{"formula": "diffusion of the Si vacancy along the (211) twin boundary in C11b MoSi2", "xc": "r2SCAN meta-GGA", "remark": "not checked against measurements", "E_segr vs the same defect in bulk MoSi₂ (<0 = bound) [eV]": -0.92}
{"formula": "diffusion of the interstitial B along the coincidence interface of tetragonal MoSi2(110) with N-terminated TiN(111)", "case": "commensurate 4:9 interface supercell, rotated 0.1°, TiN strained 0.9%/0.6%", "xc": "DFT (PBEsol)", "remark": "the same calculation in r2SCAN missed its lab check; an idealized interface; some host atoms leave their sites in the lowest form", "E_segr vs the same defect in bulk MoSi₂ (<0 = bound) [eV]": -2.63}